Computed values

[r²SCAN] EuCuSb in P63/mmc, no. 194: elastic constant C11 = 130 GPa, elastic constant C12 = 38.0 GPa, elastic constant C13 = 33.2 GPa, elastic constant C33 = 65.1 GPa, elastic constant C44 = 36.8 GPa
[r²SCAN+rVV10] Y8Si3Te4S in R-3m, no. 166: elastic constant C11 = 128 GPa, elastic constant C12 = 34.0 GPa, elastic constant C13 = 47.3 GPa, elastic constant C33 = 116 GPa, elastic constant C44 = 58.5 GPa, elastic constant C14 = -18.8 GPa
[r²SCAN] LaIn3 in P63/mmc, no. 194: elastic constant C11 = 79.9 GPa, elastic constant C12 = 36.3 GPa, elastic constant C13 = 43.3 GPa, elastic constant C33 = 102 GPa, elastic constant C44 = 41.9 GPa
[r²SCAN] Mo2S3 in P21/m, no. 11: elastic constant C11 = 176 GPa, elastic constant C12 = 51.1 GPa, elastic constant C13 = 67.9 GPa, elastic constant C22 = 223 GPa, elastic constant C23 = 70.5 GPa, elastic constant C33 = 181 GPa
[r²SCAN] UPdGe in Pnma, no. 62: elastic constant C44 = 50.5 GPa, elastic constant C55 = 56.7 GPa, elastic constant C66 = 37.2 GPa
[r²SCAN] SrMnCoAs2 in I-4m2, no. 119: elastic constant C11 = 111 GPa, elastic constant C12 = 24.2 GPa, elastic constant C13 = 37.2 GPa, elastic constant C33 = 78.2 GPa, elastic constant C44 = 19.6 GPa, elastic constant C66 = 34.9 GPa
[r²SCAN] LaPtGeSi in Cmcm: elastic constant C44 = 61.0 GPa, elastic constant C55 = 50.6 GPa, elastic constant C66 = 62.3 GPa
[r²SCAN+rVV10] LaBi3Se6 in P21/m, no. 11: elastic constant C11 = 78.6 GPa, elastic constant C12 = 31.3 GPa, elastic constant C13 = 26.4 GPa, elastic constant C22 = 84.6 GPa, elastic constant C23 = 23.0 GPa, elastic constant C33 = 51.9 GPa
[r²SCAN] La4YIn5 in P4/mmm, no. 123: elastic constant C11 = 66.5 GPa, elastic constant C12 = 45.5 GPa, elastic constant C13 = 47.5 GPa, elastic constant C33 = 64.7 GPa, elastic constant C44 = 39.1 GPa, elastic constant C66 = 44.1 GPa
[r²SCAN+rVV10] Sr4InS5 in I4, no. 79: elastic constant C16 = -12.3 GPa
[r²SCAN] SrPtSi in P213: elastic constant C11 = 115 GPa, elastic constant C12 = 73.6 GPa, elastic constant C44 = 38.1 GPa
[r²SCAN] Sr3Cu4Ga2 in C2/m, no. 12: elastic constant C44 = 34.6 GPa, elastic constant C55 = 18.6 GPa, elastic constant C66 = 18.1 GPa, elastic constant C15 = -13.1 GPa, elastic constant C25 = 5.9 GPa, elastic constant C35 = 6.1 GPa
[r²SCAN] PrSn2 in Cmmm, no. 65: elastic constant C11 = 112 GPa, elastic constant C12 = 38.5 GPa, elastic constant C13 = 45.1 GPa, elastic constant C22 = 59.0 GPa, elastic constant C23 = 42.3 GPa, elastic constant C33 = 99.6 GPa
[r²SCAN] Ta2NbW8 in C2/m: elastic constant C44 = 111 GPa, elastic constant C55 = 117 GPa, elastic constant C66 = 114 GPa, elastic constant C15 = -9.9 GPa, elastic constant C25 = 0.0 GPa, elastic constant C35 = 14.3 GPa
[r²SCAN] MgTeF6 in R-3, no. 148: elastic constant C11 = 40.4 GPa, elastic constant C12 = -12.8 GPa, elastic constant C13 = 18.1 GPa, elastic constant C33 = 66.0 GPa, elastic constant C44 = 38.8 GPa, elastic constant C14 = -18.2 GPa
[r²SCAN+rVV10] stibioclaudetite (SbAsO3): elastic constant C11 = 60.0 GPa, elastic constant C12 = 11.0 GPa, elastic constant C13 = 10.5 GPa, elastic constant C22 = 43.4 GPa, elastic constant C23 = 13.2 GPa, elastic constant C33 = 47.7 GPa
[r²SCAN] Y6ZnS5 in C2/m, no. 12: elastic constant C44 = 72.3 GPa, elastic constant C55 = 71.0 GPa, elastic constant C66 = 54.5 GPa, elastic constant C15 = -22.8 GPa, elastic constant C25 = 23.4 GPa, elastic constant C35 = -0.1 GPa
[r²SCAN+rVV10] Y2MoTe3O12 in Pnma, no. 62: elastic constant C11 = 68.9 GPa, elastic constant C12 = 32.9 GPa, elastic constant C13 = 38.8 GPa, elastic constant C22 = 184 GPa, elastic constant C23 = 59.8 GPa, elastic constant C33 = 146 GPa
[r²SCAN] Ti4AlCN2 in P63/mmc, no. 194: elastic constant C11 = 422 GPa, elastic constant C12 = 85.0 GPa, elastic constant C13 = 111 GPa, elastic constant C33 = 380 GPa, elastic constant C44 = 157 GPa
[r²SCAN] Ti6Sn2Si in P-62m: elastic constant C11 = 215 GPa, elastic constant C12 = 82.8 GPa, elastic constant C13 = 90.4 GPa, elastic constant C33 = 149 GPa, elastic constant C44 = 77.2 GPa
[r²SCAN] ReO3-type AlF3: elastic constant C11 = 324 GPa, elastic constant C12 = 42.7 GPa, elastic constant C44 = 59.2 GPa
[r²SCAN] Ca2RhAg3 in R-3m, no. 166: elastic constant C11 = 121 GPa, elastic constant C12 = 63.6 GPa, elastic constant C13 = 52.8 GPa, elastic constant C33 = 134 GPa, elastic constant C44 = 32.7 GPa, elastic constant C14 = 9.9 GPa
[r²SCAN] Ni5Ir2Zn in Fmm2, no. 42: elastic constant C11 = 386 GPa, elastic constant C12 = 174 GPa, elastic constant C13 = 182 GPa, elastic constant C22 = 360 GPa, elastic constant C23 = 128 GPa, elastic constant C33 = 357 GPa
[r²SCAN] CuGePS in R3m: elastic constant C11 = 150 GPa, elastic constant C12 = 55.9 GPa, elastic constant C13 = 46.3 GPa, elastic constant C33 = 182 GPa, elastic constant C44 = 43.8 GPa, elastic constant C14 = -14.0 GPa